| formula | space group | case | functional | mean density of states in a window of roughly ±0.4 eV centred on EF [states/eV per atom] |
|---|---|---|---|---|
| Ga6N3P2As | Pm | neutral V_N defect (site 1 of 3), 24-atom cell | LDA | 0.127 |